DFT results

Si on Al's site with added H near the interface of amorphous Al2O3 on amorphous InGaZnO4, 0.9 Å into the amorphous Al2O3 from interface 1
functional: HISS
remark: one site in one model; shallow levels aren't counted; the passivant doesn't stay bonded at the defect
thermodynamically stable charge state for all Fermi levels in the gap of amorphous InGaZnO4: 2 e